Simulation summary

compound, space group, method, remark, result
RbK₃ZnP₂, "R3m, #160", DFT-PBEsol, doubtful, mean electronic relative permittivity 4.745; long-wavelength refractive index (mean over directions) 2.178
Na₄CuAgCl₆, "Cmmm, #65", DFT-PBEsol, -, mean electronic relative permittivity 3.516; long-wavelength refractive index (mean over directions) 1.875
ordered Hf₀.₅Zr₀.₂₅Ti₀.₂₅O₂, "Imm2, #44", DFT-PBEsol, -, mean electronic relative permittivity 5.546; long-wavelength refractive index (mean over directions) 2.355
α-strontium monouranate, -, DFT (LDA), -, mean electronic relative permittivity 6.220; long-wavelength refractive index (mean over directions) 2.494; birefringence (extraordinary less ordinary index) -0.415
ZnAl₂SeTe₃, "P1, #1", r²SCAN+D4, -, mean electronic relative permittivity 6.957; long-wavelength refractive index (mean over directions) 2.638
Ba₂YInAg₂S₂Se₄, "C2/m, #12", DFT-PBEsol, doubtful, mean electronic relative permittivity 8.702; long-wavelength refractive index (mean over directions) 2.950
K₂TlVSe₄, "I-42m, #121", DFT-PBEsol, doubtful, mean electronic relative permittivity 6.845; long-wavelength refractive index (mean over directions) 2.616
TlHgInBrCl5, P1, DFT-PBEsol, -, mean electronic relative permittivity 3.834; long-wavelength refractive index (mean over directions) 1.958
Li₃Lu₃Se₅S, "Cm, #8", DFT-PBEsol, -, mean electronic relative permittivity 7.095; long-wavelength refractive index (mean over directions) 2.664
In₂AlPAs₂, "I-4m2, #119", DFT-PBEsol, doubtful, mean electronic relative permittivity 12.70; long-wavelength refractive index (mean over directions) 3.564
Cs₂Bi₂O₅, "P1, #1", DFT-PBEsol, -, mean electronic relative permittivity 4.696; long-wavelength refractive index (mean over directions) 2.167
ordered In₀.₂Ga₀.₄Al₀.₄P, "I-4m2, #119", r²SCAN+D3(BJ)-ATM, -, mean electronic relative permittivity 8.530; long-wavelength refractive index (mean over directions) 2.921